Computed values

| Crystal | Space group | System | Method | Remark | Result | observed |
|---|---|---|---|---|---|---|
| B1 LaSe | - | - | r²SCAN | - | second-highest principal plasma energy divided by the highest 1; solar-weighted absorptance of a planar surface 44 %; T$_{vis}$ (daylight, 200 nm thick film) 0.00 %; −ε$_1$/ε$_2$ at 555 nm 0.00; optical reflectivity at a wavelength of 555 nm 29 %; polarization contrast in reflectance at 555 nm 0 points | - |
| Ag$_2$InAlSe$_4$ | #82 | - | r2SCAN+rVV10 | - | ρ$_{calc}$ 5.39 g/cm^3; ΔE vs. competing phases 1 meV per atom; cohesive energy per atom 3.54 eV atom⁻¹ | - |
| double perovskite LiBa2ReO6 | Fm-3m | - | r2SCAN+rVV10 | - | net magnetic moment μ 0.00 μ_B/atom | - |
| Zn2Sn2SbP3 | C2 | - | r2SCAN with independent particles and G0W0's gap, at long wavelengths | - | Δn(ω→0) in the IPA 0.165; independent-particle refractive index in the long-wavelength limit 3.40 | - |
| MgGe$_2$O$_5$ | #55 | - | r²SCAN | - | formation energy -2.09 eV atom⁻¹ | - |
| Ta$_5$Sb$_4$ | #87 | - | r²SCAN | - | compression modulus 111 GPa | - |
| FeZrSbO6 | P312 | - | HSE06, on the structure from r2SCAN | - | high-frequency relative permittivity 4.50 | - |
| Sc$_2$InO | #194 | temperature: 300, mass of: In, mass: 45.0 | Boltzmann equation in r2SCAN, with In's mass set to 45 | without scattering by electrons; metallic, and in good metals electrons carry most of the heat; the lattice part leaves out scattering by electrons, so may be too high | orientation-averaged phonon thermal conductivity at 300 K from the Boltzmann transport equation using r²SCAN and a modified mass for one element 14.01 W/m·K; phonon thermal conductivity κ$_{ph}$ in the highest-κ direction at 300 K, from the Boltzmann equation with r2SCAN and a modified mass for one element 15.81 W/m·K; lowest directional κ$_L$ at 300 K (r2SCAN, phonon BTE, mass of one element altered) 10.43 W/m·K; lattice thermal conductivity anisotropy κ$_{max}$/κ$_{min}$ at 300 K with one element's mass changed (BTE, r2SCAN) 1.52; orientationally averaged lattice thermal conductivity κ$_l$ at 300 K with monoisotopic elements and mass substitution on one species (Peierls–Boltzmann equation, r2SCAN) 14.04 W/m·K; a-axis lattice thermal conductivity κ$_{lat}$ at 300 K with mass substitution on one element (r2SCAN, phonon BTE) 15.81 W/m·K | - |
| Lu$_2$SeS$_2$ | #71 | - | derived from AMSET without the carriers' screening of phonons (r2SCAN's bands fitted to HSE06's, with spin-orbit coupling), and from the phonons' Boltzmann equation (r2SCAN+rVV10) | - | p-type zT_max at 600 K with κ$_{lat}$ extrapolated from 300 K 0.118 | - |
| (3 0 1)-oriented Nb$_4$Ni$_4$Si$_7$ surface | #139 | without spin polarization | r²SCAN | - | work function φ 4.65 eV | - |
| MgSn2As2 | R-3m | - | the bands' velocities (r2SCAN, with PBEsol's spin-orbit correction) | - | ω$_p$ (r2SCAN + SOC correction, if any) 3.56 eV | - |
| NiGaW$_2$O$_8$ | #7 | temperature: 300, mass of: W, mass: 96.0 | Boltzmann equation in r2SCAN+U, with W's mass set to 96 | - | mean phonon Γ/ω at 300 K (r2SCAN+U BTE, atomic mass of one species altered) 1.87 %; off-diagonal fraction of the phonon thermal conductivity at 300 K in an r2SCAN+U BTE calculation with the mass of one atomic species changed 9.05 %; four-phonon scattering fraction for heat-carrying phonons at 300 K (BTE, r2SCAN+U, one element's mass changed) 4.7 %; mean free path above which phonons carry half of the heat at 300 K (Boltzmann transport equation, r²SCAN+U, altered mass for one element) 36.3 nm | - |
| KAuSe | #63 | - | HSE06 | - | calculated energy gap 2.74 eV | - |
| (0 1 0)-oriented orthorhombic La$_2$Ti$_2$O$_7$ surface | #36 | - | r2SCAN+rVV10 | - | ionisation energy 6.85 eV | - |
| Na$_2$CdSnS$_4$ | #82 | - | r2SCAN+rVV10 | - | Fröhlich coupling constant for electrons 1.21; E$_b$ of the large electron polaron 40.16 meV; phonon-renormalised electron mass (Fröhlich polaron) 0.398 mₑ; dimensionless Fröhlich parameter α (holes) 1.92; E$_b$ of the large hole polaron 65.2 meV; large-polaron mass m$_{pol}$ (holes) 1.193 mₑ | - |
| CoScTe | F-43m | - | HSE06 | - | calculated E$_g$ (direct) 1.71 eV; calculated band gap including spin-orbit coupling 1.25 eV | - |
| InSnO2 | R-3m | - | r²SCAN | - | current spin polarization P (majority minus minority) 0.00 %; minimum plasma frequency over all directions 1.73 eV; maximum plasma frequency over all directions 6.99 eV; electron mean free path–resistivity product λρ_0 19.5 10⁻¹⁶ Ω m²; ρ$_{0λ}$ along the optimal transport axis 13.5 10⁻¹⁶ Ω m²; resistivity × electron MFP, worst axis 166.3 10⁻¹⁶ Ω m² | - |
| PbCuF$_6$ | #2 | - | Boltzmann equation in the hybrid HSE06 | - | wave-like tunneling fraction of κ$_L$ at 300 K from the Boltzmann transport equation with HSE06 11.00 %; mode-averaged phonon linewidth normalized by frequency at 300 K with the HSE06 hybrid functional 5.1 % | - |
| SiS$_2$ | #14 | - | r2SCAN+rVV10 | - | formation energy -0.75 eV atom⁻¹ | SiS2 (Ibam): formation enthalpy -250.6 kJ/mol (298 K) |
| HfGeVO$_6$ | #13 | gap: HSE06, wavelength: 365, period: 100, width: 30, height: 150 | r2SCAN+U with the gap of HSE06, with independent particles | - | 365 nm refractive index (RI) of the film 2.34; film k at 365 nm 0.10 | - |
| clinopyroxene MgGeO$_3$ | - | - | Boltzmann equation in r2SCAN+rVV10 | - | wave-like tunneling fraction of the lattice thermal conductivity at 300 K from the Boltzmann transport equation with r2SCAN 3.58 %; κ$_L$,max/κ$_L$,min at 300 K (r2SCAN, BTE) 1.79; smallest eigenvalue of the κ$_L$ tensor at 300 K (r2SCAN-BTE) 10.92 W/m·K; average frequency-normalised phonon linewidth at 300 K (Boltzmann transport, r2SCAN) 1.06 %; lattice thermal conductivity (κ$_{xx}$ + κ$_{yy}$ + κ$_{zz}$)/3 at 300 K (r2SCAN, BTE) 14.00 W/m·K | - |
| K$_2$GeSe$_4$ | #14 | - | perturbation theory (r2SCAN) | - | optical dielectric constant (AMSET input) 4.7 | - |
| Mg$_3$Ge$_9$B$_{36}$C | #160 | - | PBEsol | - | formation energy -0.07 eV atom⁻¹ | - |
| Ba$_7$W$_4$O$_{19}$ | #12 | - | r²SCAN | - | average electron effective mass 1.56 mₑ | - |